Simulation summary

AlWO4 (space group P21/c) was studied in r²SCAN+U, Reuss's bound at 300 K, where its KR (300 K, r2SCAN+U) equals 257.5 GPa.